crystal & space group & functional & magnetic moment [Bohr magnetons per atom] \\
\hline
KMgP & P4/nmm & r2SCAN meta-GGA & 0.00 \\
Bi$_{2}$AsS$_{2}$ & #12 & r2SCAN+rVV10 & 0.00 \\
RhPd$_{5}$Te$_{4}$ & #5 & DFT (PBEsol) & 0.00 \\
Pd$_{2}$LaBaAs$_{2}$O$_{2}$ & #51 & r2SCAN meta-GGA & 0.00 \\